Computed values

Formula & Space group & Theory & Remark & Energy of mixing from AgBiO3 and NaBiO3 in the R-3 structure [meV/atom] \\
\hline
NaAgBi$_{2}$O$_{6}$ & R3 & WC & doubtful: it includes the strain energy of another functional's geometry & -0.484 \\